Computed values

Crystal & Symmetry & System & Method & Result \\
\hline
rhombohedral InAl$_{7}$As$_{5}$Bi$_{3}$ & R3m & on the lattice of InAl7As5Sb3 & r2SCAN & ⟨d$_{NN}$⟩ 2.495 Å; mean distance d$_{avg}$ of the 4 nearest atoms from the Bi site 2.663 Å \\
hexagonal Ni$_{6}$AgSb (nickel silver antimonide) & P$\bar{6}$m2 & on the lattice of Ni6InSb & r2SCAN & ⟨d$_{NN}$⟩ 2.523 Å; mean distance d$_{avg}$ of the 12 nearest atoms from the Ag site 2.630 Å \\
YRuCu & Imma & +2% biaxial strain in the (001) plane, other dimensions held & r2SCAN & ⟨d$_{NN}$⟩ 2.764 Å; minimum first-shell distance around Ru 2.627 Å; longest Ru bond length in the first coordination shell 2.681 Å \\
orthorhombic dibarium germanate & Ama2 & on the lattice of Sr2GeO4 & r2SCAN & ⟨d$_{NN}$⟩ 1.936 Å \\
orthorhombic Hf$_{2}$SnSiO$_{8}$ & Immm & on the lattice of SnGe2SiO8 & r2SCAN & ⟨d$_{NN}$⟩ 1.818 Å; mean distance d$_{avg}$ of the 6 nearest atoms from the Hf site 1.979 Å \\
orthorhombic TiMoN$_{2}$ (titanium molybdenum nitride) & Amm2 & on the lattice of WMoN2 & r2SCAN & ⟨d$_{NN}$⟩ 2.160 Å; mean distance d$_{avg}$ of the 6 nearest atoms from the Ti site 2.200 Å \\
Sr2Ca2Mg2AsP3 & Cm & +2.25% shear strain between [001] and [010] & HSE06 & ⟨d$_{NN}$⟩ 2.758 Å; minimum first-shell distance around Sr 3.098 Å; longest Sr bond length in the first coordination shell 3.242 Å \\
CoAg5 & Cmmm & on the lattice of PtAg5 & r2SCAN & ⟨d$_{NN}$⟩ 2.837 Å; mean distance d$_{avg}$ of the 12 nearest atoms from the Co site 2.858 Å \\
Ga3NO3 & R-3m & on the lattice of Al3NO3 & r2SCAN & ⟨d$_{NN}$⟩ 1.840 Å; average Ga-site bond length (first coordination sphere) 1.914 Å \\
MnZrF6 & Fm-3m & on the lattice of MnTiF6 & HSE06 & ⟨d$_{NN}$⟩ 1.971 Å; mean distance d$_{avg}$ of the 6 nearest atoms from the Zr site 1.966 Å \\
Ba2ZrGeO6 & Fm-3m & on the lattice of Ba2ZrSnO6 & r2SCAN & ⟨d$_{NN}$⟩ 2.208 Å; mean distance d$_{avg}$ of the 6 nearest atoms from the Ge site 2.003 Å \\
orthorhombic Ru$_{3}$Zn$_{2}$Si (ruthenium zinc silicide) & Cmmm & on the lattice of Ru3Al2Si & r2SCAN & ⟨d$_{NN}$⟩ 2.495 Å; mean distance d$_{avg}$ of the 14 nearest atoms from the Zn site 2.741 Å \\
tetragonal lead scandium tantalum oxide & P4/mmm & on the lattice of Pb2AlTaO6 & HSE06 & ⟨d$_{NN}$⟩ 2.082 Å; mean distance d$_{avg}$ of the 6 nearest atoms from the Sc site 1.986 Å \\
tetragonal Cd$_{2}$GeSiN$_{4}$ & I$\bar{4}$ & on the lattice of Zn2GeSiN4 & r2SCAN & ⟨d$_{NN}$⟩ 1.809 Å; mean distance d$_{avg}$ of the 4 nearest atoms from the Cd site 2.131 Å \\
tetragonal Ti-In compound TiIn & P4/mmm & on the lattice of MnIn & PBEsol & ⟨d$_{NN}$⟩ 2.820 Å; mean distance d$_{avg}$ of the 12 nearest atoms from the Ti site 2.847 Å \\
NbRu2Ga & Fm-3m & on the lattice of VRu2Ga & r2SCAN & ⟨d$_{NN}$⟩ 2.587 Å; mean distance d$_{avg}$ of the 8 nearest atoms from the Nb site 2.587 Å \\
hexagonal LiSr$_{2}$CuSb$_{2}$ (lithium strontium copper antimonide) & P$\bar{6}$m2 & on the lattice of LiSr2CuAs2 & r2SCAN & ⟨d$_{NN}$⟩ 2.764 Å; mean distance d$_{avg}$ of the 3 nearest atoms from the Sb site 2.511 Å \\
tetragonal Nb$_{2}$Ta$_{2}$GeSi & P4mm & on the lattice of Ta2Zr2GeSi & r2SCAN & ⟨d$_{NN}$⟩ 2.690 Å; mean distance d$_{avg}$ of the 8 nearest atoms from the Nb site 2.737 Å \\
tetragonal cadmium diarsenide & I4$_{1}$22 & -2.4% uniaxial strain along [110], other dimensions held & r2SCAN & ⟨d$_{NN}$⟩ 2.525 Å; minimum first-shell distance around Cd 2.694 Å; longest Cd bond length in the first coordination shell 2.712 Å \\
cubic aluminium nitride & Fm$\bar{3}$m & -3.6% biaxial strain in the (001) plane, other dimensions held & r2SCAN & ⟨d$_{NN}$⟩ 1.946 Å; minimum first-shell distance around N 1.946 Å; longest N bond length in the first coordination shell 2.019 Å \\
tetragonal Ag-Pt-Cu compound AgPtCu & P4/nmm & on the lattice of CoPtCu & r2SCAN & ⟨d$_{NN}$⟩ 2.513 Å; mean distance d$_{avg}$ of the 12 nearest atoms from the Ag site 2.714 Å \\
trigonal SnCd$_{5}$S$_{5}$Te & P3m1 & on the lattice of Pb5SnS5Te & PBEsol & ⟨d$_{NN}$⟩ 2.553 Å; average Cd-site bond length (first coordination sphere) 2.980 Å \\
In2Ga2AsSb3 & P-4m2 & on the lattice of In2Al2AsSb3 & r2SCAN & ⟨d$_{NN}$⟩ 2.674 Å; mean distance d$_{avg}$ of the 4 nearest atoms from the Ga site 2.676 Å \\
NaBiTi2O6 & R3 & on the lattice of NaBiHf2O6 & HSE06 & ⟨d$_{NN}$⟩ 1.946 Å; mean distance d$_{avg}$ of the 6 nearest atoms from the Ti site 2.066 Å \\
hexagonal Ru$_{3}$Ti$_{3}$BP$_{2}$ & P$\bar{6}$2m & on the lattice of Sc3Ru3BP2 & r2SCAN & ⟨d$_{NN}$⟩ 2.463 Å; mean distance d$_{avg}$ of the 11 nearest atoms from the Ti site 2.759 Å \\
monoclinic Hg$_{3}$Mg$_{3}$Se$_{2}$S$_{4}$ & Cm & on the lattice of Cd3Hg3Se2S4 & HSE06 & ⟨d$_{NN}$⟩ 2.546 Å; mean distance d$_{avg}$ of the 4 nearest atoms from the Mg site 2.564 Å \\
orthorhombic Y$_{2}$CoRu$_{3}$P$_{4}$ (yttrium cobalt ruthenium phosphide) & C222 & +2% biaxial strain in the (001) plane, other dimensions held & r2SCAN & ⟨d$_{NN}$⟩ 2.465 Å; minimum first-shell distance around Co 2.306 Å; longest Co bond length in the first coordination shell 2.306 Å \\
trigonal Ga$_{2}$In$_{2}$NSb$_{3}$ & P3m1 & on the lattice of In2Al2NSb3 & r2SCAN & ⟨d$_{NN}$⟩ 2.486 Å; mean distance d$_{avg}$ of the 4 nearest atoms from the Ga site 2.627 Å \\
trigonal Pb$_{7}$Ge$_{9}$ (lead germanide) & P3m1 & on the lattice of Sn7Ge9 & r2SCAN & ⟨d$_{NN}$⟩ 2.570 Å; mean distance d$_{avg}$ of the 4 nearest atoms from the Pb site 2.707 Å \\
cubic Ti-Ir compound TiIr$_{3}$ & Pm$\bar{3}$m & on the lattice of TiNi3 & r2SCAN & ⟨d$_{NN}$⟩ 2.526 Å; mean distance d$_{avg}$ of the 12 nearest atoms from the Ir site 2.526 Å \\
hexagonal Zr$_{3}$Ti$_{3}$Sn$_{2}$P (zirconium titanium tin phosphide) & P$\bar{6}$2m & on the lattice of Zr3Ti3Ge2P & r2SCAN & ⟨d$_{NN}$⟩ 2.613 Å; mean distance d$_{avg}$ of the 9 nearest atoms from the Sn site 2.822 Å \\
trigonal Mg$_{2}$HgZn$_{5}$Se$_{8}$ (magnesium mercury zinc selenide) & P3m1 & +3% uniaxial strain along [11-20], other dimensions held & HSE06 & ⟨d$_{NN}$⟩ 2.515 Å; minimum first-shell distance around Hg 2.643 Å; longest Hg bond length in the first coordination shell 2.658 Å \\